Formula; Space group; System; Theory; Remark; Result
Pt atom dissolved interstitially in amorphous Hf₄₁Si₁₁N₄₈; -; atom relaxed after insertion at the largest voids, unweighted mean over sites; DFT (r2SCAN); a learned potential made the glass; "Bader charge of Pt (at rest) -1.51 e; Bader volume of Pt (at rest) 26.0 Å³; magnetic moment of Pt (at rest) 0 μB; distance from Pt to its nearest atom (at rest) 2.26 Å"
Pt substituting for Ru in amorphous Ru₇₂B₂₈; -; averaged over sites; DFT (r2SCAN); a learned potential made the glass; "Bader charge of Pt -0.56 e; Bader volume of Pt 15.9 Å³; magnetic moment of Pt 0 μB; distance from Pt to its nearest atom 2.18 Å"
(2×2)-O/Ru(0001) (0.25 ML, hcp hollow); -; Pt atom (bonded to 4 C, and to 3 Ru of the surface) of intact adsorbed Pt(MeCp)Me3, coverage 0.99 × 10¹⁴ cm⁻²; r2SCAN on r2SCAN+rVV10 geometries; partly dissociated, with a bond stretched by over 18%; "Bader charge of Pt (ground state) 0.23 e; Bader charge of Pt (with the core hole, counting its charge) 0.17 e; adsorbate's gain of Bader electrons with the core hole (which overstates the charge transfer) 0.98"
WC; P6̄m2; platinum diffusion via vacancies, occupying the W lattice site, associated with a missing W atom; DFT (r2SCAN); -; "Bader charge of Pt (at the transition state) 0.11 e; magnetic moment of Pt (at the transition state) 0 μB; relaxation volume (at the transition state) 1.2 Å³; shortest Pt-C distance (at the transition state) 2.23 Å; shortest Pt-W distance (at the transition state) 2.82 Å"
RhAl; Pm3̄m; Pt_Al defect; DFT (r2SCAN); -; "Bader charge of Pt -0.80 e; magnetic moment of Pt 0 μB; relaxation volume 4.4 Å³; shortest Pt-Rh distance 2.67 Å; shortest Pt-Al distance 2.92 Å"
ScAl; Pm3̄m; platinum diffusion via vacancies, occupying the Al lattice site, associated with a missing Al atom; DFT (r2SCAN); -; "Bader charge of Pt (at the transition state) -2.57 e; magnetic moment of Pt (at the transition state) 0 μB; relaxation volume (at the transition state) 5.6 Å³; shortest Pt-Sc distance (at the transition state) 2.76 Å; shortest Pt-Al distance (at the transition state) 3.08 Å"
clean Pt(111) surface; -; "surface Pt atom (bonded to 9 Pt, and to Hf of the adsorbate; 0.1 Å above the adsorbate-free surface's top heavy atom) beside intact adsorbed HfCl4, coverage 0.94 × 10¹⁴ cm⁻²"; r2SCAN on r2SCAN+rVV10 geometries; -; "Bader charge of Pt (ground state) -0.38 e; Bader charge of Pt (with the core hole, counting its charge) -0.29 e"
Ti₂CN; I4₁/amd; platinum diffusion via vacancies, ordered alloy, substitutional on the Ti site, paired with a Ti vacancy; DFT (r2SCAN); -; "Bader charge of Pt (in the lowest state) 0.66 e; magnetic moment of Pt (in the lowest state) 0 μB; relaxation volume (in the lowest state) 0.6 Å³; shortest Pt-C distance (in the lowest state) 2.10 Å; shortest Pt-N distance (in the lowest state) 2.14 Å"